| formula | symmetry | functional | remark | modulus of rigidity (Hill average) [GPa] | Young's modulus (Voigt–Reuss–Hill average) [GPa] | second-order elastic constant C11 [GPa] | second-order elastic constant C12 [GPa] | second-order elastic constant C13 [GPa] | second-order elastic constant C33 [GPa] |
|---|---|---|---|---|---|---|---|---|---|
| MoNi | P4/nmm | EAM (force field) | doubtful: it relaxed to a cell whose proportions differ from the given one's by over 8% | 77.27 | 198.8 | 253.2 | 123.2 | 117.0 | 191.4 |
| MgCdGa4O8 | R3m | GFN1-xTB (tight binding) | - | 33.06 | 89.20 | 161.4 | 76.00 | 67.20 | 145.2 |